According to r2SCAN+U, rutile SnO$_{2}$ has a compression modulus of 207 GPa. Experimentally, it has a bulk modulus of 205 GPa.

At the r2SCAN+rVV10 level, Lu$_{2}$O$_{2}$S (P$\bar{3}$m1) shows a compression modulus of 141 GPa.